First-principles data

We ran r2SCAN+U on ZnMn4Fe2O7 in C2 and found that its net spin moment is 0.00 μB per atom.
We ran r2SCAN+rVV10 on MgZn2P2 in P4_2/nmc and found that its net spin moment is 0.00 μB per atom.
When CoCu2Al2 in I4/mmm is calculated with DFT-r2SCAN, the net spin moment is 0.00 μB per atom.
When VSbO4 (vanadium antimonate) in I4_1md is calculated with r2SCAN+rVV10, the net spin moment is 0.33 μB per atom.
We ran DFT-HSE06 on HgAu2Se2 in C2/c and found that its net spin moment is 0.00 μB per atom.
When BaSrTc2O6 in P4/mmm is calculated with DFT-r2SCAN, the net spin moment is 0.00 μB per atom.
We ran DFT-r2SCAN on CaNpF6 in Pmn2_1 (remark: the magnetic order is undecided) and found that its net spin moment is 0.38 μB per atom.
When orthorhombic plumbous bromide is calculated with DFT-r2SCAN, the net spin moment is 0.00 μB per atom.